First-principles data

The (1 0 1) facet of Zn2AgY3 in P4/mmm (film thickness 10.1 Å) was studied in r2SCAN+D3(BJ)-ATM, where its surface formation energy equals 1.54 J m-2.
A neutral Ta vacancy (site 2 of 3) in Ta6Nb2CN3 in P2/m (24-atom cell) was studied in r²SCAN, where its D(E) averaged from about 0.4 eV below to about 0.4 eV above EF equals 0.398 states/eV per atom.
The (0 1 0) facet of AuNaSe2 in P21/c (film thickness 4.2 Å) was studied in r²SCAN, where its ionization energy equals 4.93 eV.
Measurements on InGaO3 (β-Ga2O3 type, C2/m) find a band gap of 3.3 eV (approximate). Within optPBE-vdW, hexagonal InGaO3 in P63/mmc is found to have a calculated width of the largest electronic gap close to EF of 1.324 eV and a calculated E_LUMO − E_HOMO of 1.324 eV.